Simulation summary

* cubic SrF2(111)/monoclinic V2O5(001) junction: r²SCAN+rVV10 with HSE06 band edges barrier height for holes going from SrF2 to V2O5 0.65 eV, barrier height for electrons going from V2O5 to SrF2 6.88 eV
* tetragonal ZnSnP2(101)/tetragonal ZnSiAs2(101) junction, fit 2: r²SCAN+rVV10 with HSE06 band edges (remark: not checked against measurements) barrier height for holes going from ZnSnP2 to ZnSiAs2 -0.23 eV, barrier height for electrons going from ZnSiAs2 to ZnSnP2 -0.20 eV
* monoclinic InTaO4(010)/monoclinic ZnV2O6(001) junction: r²SCAN+rVV10 with HSE06 band edges barrier height for holes going from InTaO4 to ZnV2O6 -0.81 eV, barrier height for electrons going from ZnV2O6 to InTaO4 0.97 eV
* Cmcm YBO3(100) on Im-3 CoSb3(110): r²SCAN+rVV10 with HSE06 band edges barrier height for holes going from YBO3 to CoSb3 -3.67 eV, barrier height for electrons going from CoSb3 to YBO3 2.65 eV